Simulation summary

Task: estimate the HSE12s result for a (100) thin film of LaAuGaAl<sub>2</sub> (~9 Å thick ({100} of the parent tetragonal lattice)).
Answer: workfunction 4.11 eV

Task: estimate the HSE06 hybrid DFT result for the (100) surface of Y2Zn2Al [P4/mbm] (13.8 Å film).
Answer: workfunction 2.87 eV

Task: estimate the optB86b-vdW result for a free-standing 2D crystal of monoclinic Hf<sub>3</sub>SnSe<sub>8</sub> [P2/m, no. 10] (1 ML).
Answer: workfunction 5.86 eV

Task: estimate the HSE06 hybrid DFT result for the (101) surface of tetragonal Zr<sub>4</sub>CoGa [P4/mcc, no. 124] (film thickness 4.1 Å).
Answer: workfunction 3.62 eV